Calculated properties

compound	theory	remark	compensating charge density (log10 of the value in cm⁻³)
crystal of WS2 grown at anion share 0.7 and a temperature of 675 °C, with niobium doping of 10^20.6 per cm³	r2SCAN	an upper limit	12